Computed values

Formula & Space group & Method & Result \\
\hline
BaHfN2O8 & P-3m1 & r2SCAN meta-GGA & calculated density 4.893 g cm⁻³; mean nearest-neighbor separation 1.544 Å; unit cell dimension a 4.948 Å; c-axis lattice parameter 7.553 Å; ⟨d_NN⟩ (N site, 4-fold coordination) 1.365 Å \\
Au4AlGa3Te8 & P1 & GGA-PBEsol & calculated density 7.191 g cm⁻³; mean nearest-neighbor separation 2.611 Å; unit cell dimension a 7.442 Å; unit-cell edge length b 8.074 Å; c-axis lattice parameter 8.610 Å; ⟨d_NN⟩ (Au site, 5-fold coordination) 3.081 Å \\